Computed values

Formula; Symmetry; Case; Method; Remark; Result
LiCuS; P63/mmc; +3% biaxial strain in the (0001) plane, other dimensions held; PBE; doubtful; static dielectric constant ε0 51.7
ordered Ge0.5Si2.5N4; I-4; +1.6% biaxial strain in the (001) plane, other dimensions held; GFN1-xTB (tight binding); -; "E(ε) − E(0) 7.372 meV/atom; average in-plane stress (tensile positive) 6.758 GPa"